* tetragonal Cd$_2$Hg$_2$ZnS$_5$ in #119: DFT (PBEsol) frequency of the lowest Γ-point optical mode (negative values denote imaginary frequencies) 27.08 cm⁻¹
* monoclinic SiTe$_2$ in #14: r²SCAN+D3(BJ) frequency of the lowest Γ-point optical mode (negative values denote imaginary frequencies) 41.90 cm⁻¹
* ZrNb2Mn in Immm: DFT (PBEsol) frequency of the lowest Γ-point optical mode (negative values denote imaginary frequencies) 130.0 cm⁻¹
* trigonal ScGa$_4$AlAs$_6$ in #156: PET-OMAD-S (machine-learned potential) frequency of the lowest Γ-point optical mode (negative values denote imaginary frequencies) 15.24 cm⁻¹